Computed values

crystal	symmetry	system	measured	functional	remark	computed energy band gap [eV]
AlB7N8	Pmm2	-	-	optB88-vdW	-	2.97
orthorhombic tridymite (silicon dioxide)	C222_1	uniaxial strain ∥ [010]: +3%	unstrained SiO2 (phase not stated): band gap 9.0 eV (300 K)	HSE06@PBE	-	7.38
hafnium orthosilicate	P2	-	HfSiO4 (amorphous): band gap 6.0 eV	PBEsol0	-	7.13
pyrite-type platinum diphosphide	Pa-3	+3% equibiaxial strain in (001)	-	DFT-r2SCAN	-	0.97
ordered Hf0.75Zr0.25Se2	I-42m	-	-	DFT-PBEsol	-	0.56
Chevrel phase Mo6CaS8	-	uniaxial strain ∥ [0001]: +0.8%	unstrained Mo6CaS8 (Chevrel phase, R-3): band gap 0 eV (a metal, no gap)	rev-vdW-DF2	-	0.00
ordered In0.5GaAl0.5O3	Cm	-	-	DFT-r2SCAN	-	2.63
ordered In0.75Ga0.25Sb0.25As0.75	Pm	-0.75% equibiaxial strain in (001)	-	HSE03	doubtful: the step to a band edge, which was taken from another method's bands, may not hold here	0.00
Sc2AlN3	P-3m1	at 3 GPa	-	DFT-PBE	-	0.37
Tl3AsS3	R3m	-	-	HSE06@PBE	-	1.30
BiAsSeTe2	-	nanosheet	-	HSE03	-	1.04
Pt2CuAl5	Pm	+1.5% equibiaxial strain in (010)	-	DFT-PBEsol	-	0.00
SiTi	I-4m2	on the lattice of SiSn	unstrained SiTi (Pnma): band gap 0 eV (metallic, no gap)	DFT-r2SCAN	-	0.00
GaAlSb2	P3m1	+1.5% uniaxial strain along [1-100]	-	GW (G0W0@PBE)	-	0.69
SnPtS4	P2/m	-	-	DFT-HSE06	-	1.34
Fe3Co2	I4/mmm	-	-	DFT-r2SCAN	-	0.00